First-principles data

Li4SeO5 (space group C2/c, No. 15), Nb on the Se site (NbSe), 1 in 4 by HSE06 -> theoretical max. energy gap near EF 4.483 eV, theoretical energy of the lowest unoccupied state relative to the highest occupied state 0.225 eV, cell spin magnetic moment 1 Bohr magnetons, highest spin magnetic moment among all atomic sites 0.249 Bohr magnetons
zirconium diboride (space group P-3m1, No. 164), Mo on the Zr site (MoZr), 1 in 18 by HSE06 (remark: doubtful: it includes the strain energy of another functional's geometry) -> ΔE_sub 2.7 eV
Sc5Hf3N8 (space group R-3m, No. 166), B on the N site (BN) (next to 3 Hf and 3 Sc), 1 in 16 by r2SCAN -> unit-cell edge length a 6.406 angstrom, unit-cell parameter c 15.69 angstrom, ⟨d⟩ from the doped site to its 6 NNs 2.274 angstrom, relative change in volume per atom 1.619 %
Y3Ru2Au (space group P4/mmm), Li substituting for Au, 1 in 4 by HSE06 -> DOS near EF (about ±0.4 eV) 0.425 states/eV per atom
Ba2Rh (space group P4_2/mnm, No. 136), neutral Ba self-interstitial (Ba_i), 24-atom cell, Ba-rich by r2SCAN -> E_form 0.4 eV
trirutile WV2O6, (001) surface, 8.6 Å film by HSE06 (remark: doubtful: it includes the strain energy of another functional's geometry) -> surface energy 1.2 J/m²
TiHf4NbC6 (space group P3m1, No. 156), neutral C self-interstitial (C_i), 48-atom cell, from the pure elements by PET-OMAD-S (machine-learned potential) -> E_form 2.5 eV
RuIr3Si2 (space group Pmc2_1, No. 26), Au on the Ir site (AuIr) (next to 6 Ir, 2 Ru and 5 Si), 1 in 12 by TM -> DOS near EF (about ±0.4 eV) 0.501 states/eV per atom
Mg3Zr4 (space group P6_3/m, No. 176) by EAM (force field) -> lowest zone-center optical phonon frequency (negative if imaginary) 93.79 1/cm
rock-salt PbSe (space group Fm-3m), Be substituting for Pb, 1 in 16 by r2SCAN -> ΔE_sub 0.4 eV
HfSTe (space group P21/m), neutral Hf vacancy, 24-atom cell by rVV10 -> DOS near EF (about ±0.4 eV) 0.070 states/eV per atom
RuCrO4 (space group Cmmm, No. 65) by r2SCAN -> unit-cell edge length a 6.363 angstrom, lattice parameter b 6.464 angstrom, unit-cell parameter c 2.934 angstrom, density ρ 5.975 g cm⁻³, average nearest-neighbour interatomic distance 1.921 angstrom, shortest interatomic distance 1.916 angstrom
MnFe3CoPd2Ni (space group C2/m, No. 12) by PBEsol -> compression modulus 168 GPa
Pb2Cd2S3Te (space group Cm, No. 8), (010) surface, 6.1 Å film by r2SCAN -> average nearest-neighbour interatomic distance 2.616 angstrom, separation of the film's two opposite outermost atomic planes 5.124 angstrom, shortest interatomic distance 2.485 angstrom
KInSbH (space group R3m, No. 160), (11-20) surface, 6.8 Å film by r2SCAN -> valence band maximum below the vacuum level 3.9 eV
MgCd3STe3 (space group R3m, No. 160) by HISS -> theoretical lowest direct bandgap 1.673 eV, harmonic average of the effective mass of holes over crystal directions 0.300 mₑ
BaAg2Bi2 (space group P-1, No. 2), In on the Ag site (InAg) (6-fold site), 1 in 12 by HSE06 -> ΔE_sub -0.1 eV
Ba2MgRuO6 (space group Fm-3m) by HSE06 (remark: not the ground state) -> DOS near EF (about ±0.4 eV) 0.296 states/eV per atom, spin polarisation of the electronic states near the Fermi level 99.64 %, highest spin magnetic moment among all atomic sites 1.276 Bohr magnetons
RuRh2Co (space group P4/mmm), (110) surface, 3.7 Å film by HISS (remark: doubtful: the run may have ended in a false, metastable or unconverged electronic or spin state) -> DOS near EF (about ±0.2 eV) 0.289 states/eV per atom, spin polarisation of the electronic states near the Fermi level -12.01 %, highest spin magnetic moment among all atomic sites 2.496 Bohr magnetons
In3GaAs4 (space group P3m1, No. 156), (11-20) surface, 8.4 Å film by HSE06 -> valence band maximum below the vacuum level 5.5 eV
LiNbO3-type zinc metagermanate (space group R3c, No. 161), Rh on the Ge site (RhGe), 1 in 8 by SevenNet-0 (machine-learned potential) -> ΔE_sub 3.0 eV
NaVO2F2 (space group P2_1, No. 4) by PBEsol -> theoretical max. energy gap near EF 2.315 eV, theoretical energy of the lowest unoccupied state relative to the highest occupied state 2.315 eV
Au6Cu5In (space group P2/m, No. 10) by PET-OMat-S (machine-learned potential) -> lowest zone-center optical phonon frequency (negative if imaginary) 28.55 1/cm
RuPtZnAl (space group F-43m, No. 216), (110) surface, 12.7 Å film by PET-MAD-S 1.6 (machine-learned potential) -> surface energy 2.0 J/m²
NiAuIn4 (space group P4/mmm, No. 123), neutral H in an interstitial position (H_i), 24-atom cell by HSE06 -> DOS near EF (about ±0.4 eV) 0.297 states/eV per atom
TiV2N (space group P4/nmm, No. 129) by PBEsol -> DOS near EF (about ±0.4 eV) 0.797 states/eV per atom
gallium oxide (space group Pbcn, No. 60), (010) surface, 5.0 Å film by PBEsol -> surface energy 1.5 J/m²
Ru5Co3 (space group P3m1, No. 156), (11-20) surface, 6.6 Å film by HSE06 (remark: doubtful: the cells may be in different spin or electronic states, so their differences needn't come from the stated change) -> net spin moment 1.3 μB per atom
BaSrPt (space group P3m1, No. 156), (11-20) surface, 11.0 Å film by r²SCAN+D3(BJ) -> work function φ 2.4 eV
CrZrTaC3 (space group Imm2, No. 44) by HSEsol -> DOS near EF (about ±0.2 eV) 0.129 states/eV per atom, spin polarisation of the electronic states near the Fermi level 12.27 %, highest spin magnetic moment among all atomic sites 2.578 Bohr magnetons
BaScAs (space group P4/nmm, No. 129), (101) surface, 15.9 Å film by optB88-vdW -> theoretical band gap Eg 0.0 eV
Nb5BGe3 (space group P6_3/mcm, No. 193) by HSE06 -> DOS near EF (about ±0.4 eV) 0.379 states/eV per atom